Simulation summary

compound; case; functional; remark; log10 θeq of the intact molecule at 250 °C, neglecting reactions
methyl-terminated amorphous SiO2 with residual OH (2.8 Si-CH3 and 1.4 OH per nm²), a model of SiOCH; aniline adsorbed, supercell area 1.45 nm², p_gas = 10 Pa; transition-state theory on r2SCAN+rVV10; "not checked against measurements; one patch of a glass that a learned potential made; the slab may have a lower form"; -5.3
amorphous Si3N4 with 4.3 NH2 and 4.3 NH per nm²; "H2O adsorbed on a full inhibitor layer of pivalic acid (bound by tBuCOOH + NH2* → C5H9O2* + NH3; 3.4 per nm²), 1.16 nm² cell, gas at 10 Pa"; transition-state theory on optB88-vdW//r2SCAN+rVV10; "r2SCAN+rVV10 missed its lab check on layers' densities and losses; one patch of a glass that a learned potential made; the slab has a lower form"; -8.6